Computed values

Within r2SCAN meta-GGA, PbAcO2F in P21/m is found to have an electron occupation of the 5f subshell per actinium atom of 0.4, a centre of gravity of the occupied Ac 5f states with respect to the top of the valence band of -2.72 eV, an electron occupation of the 2p subshell per oxygen atom of 4.8, a centre of gravity of the occupied O 2p states with respect to the top of the valence band of -1.93 eV, an electron occupation of the 2p subshell per fluorine atom of 5.5 and a centre of gravity of the occupied F 2p states with respect to the top of the valence band of -4.47 eV. Within r2SCAN meta-GGA, Ca2YMg3 in P4/mmm is found to have an imaginary part of the interband dielectric function at 0.5 eV of 53, an imaginary part of the interband dielectric function at 0.75 eV of 29, an imaginary part of the interband dielectric function at 1 eV of 19, an imaginary part of the interband dielectric function at 1.25 eV of 13, an imaginary part of the interband dielectric function at 1.5 eV of 12 and an imaginary part of the interband dielectric function at 2 eV of 10. Within r2SCAN+rVV10, ordered SnSe1.5S0.5 in Pm is found to have a formation enthalpy of -0.46 eV per atom. Within r2SCAN+U, BaCaFe4O7 in Cc is found to have a formation enthalpy of -2.10 eV per atom. Within r2SCAN+rVV10 shifted to the HSE06 gap, K3As2Br6Cl3 in P-3m1 is found to have a refractive index extrapolated to infinite wavelength of 2.16, an ε_∞ of 4.67, a RI at 589 nm of 2.35, a double refraction at long wavelengths of 0.032, a birefringence Δn at 589 nm of 0.028 and a direct absorption onset at α = 1 μm⁻¹ of 2.67 eV. Within r2SCAN meta-GGA, ordered W0.375Mo0.625 in Cmmm is found to have a 400–700 nm absorption cross section per volume of a sphere in water in the small-particle limit of 9.3 μm²/μm³ and a 700–1350 nm absorption cross section per volume of a sphere in water in the small-particle limit of 4.8 μm²/μm³. Ca3Zn2Si3 in Cmcm was studied in r2SCAN meta-GGA, where its cell volume per atom equals 21.8 Å³/atom. YNi4Pt in Cmmm was studied in r2SCAN meta-GGA, where its electron occupation of the 4d subshell per yttrium atom equals 2.2, its mean energy of the filled yttrium 4d states measured from the Fermi level equals -3.00 eV, its electron occupation of the 3d subshell per nickel atom equals 8.8, its mean energy of the filled nickel 3d states measured from the Fermi level equals -1.94 eV, its electron occupation of the 5d subshell per platinum atom equals 9.0 and its mean energy of the filled platinum 5d states measured from the Fermi level equals -3.78 eV. CeAg3Br7 in Cm was studied in HSE06 hybrid DFT, where its calculated energy gap equals 1.18 eV. SrCa2Ir in Cmcm was studied in r2SCAN meta-GGA, where its λ_dip (reflectance) equals 740 nm and its dip reflectance equals 48 %. Within GW (G0W0@HSE06), CePdBi in F-43m is found to have a calculated energy gap of 0.49 eV. Within r2SCAN meta-GGA, TiCoRhPt in Pmmm is found to have a shear modulus of 114 GPa, a Young's modulus E of 292 GPa, a Poisson ratio of 0.28, a crystallographic density D_x of 12.2 g/cm^3, a hydrostatic bulk modulus of 220 GPa and a universal elastic anisotropy index of 0.70.